Computed values

Within r²SCAN, triclinic In₂₃BeAg₇MgAs₁₆Se₁₆ (space group P1) is found to have a bulk modulus of 54 GPa. orthorhombic Pd₃K₆Br₄Cl₈ (space group Amm2) was studied in r2SCAN+rVV10, where its bulk modulus equals 17 GPa.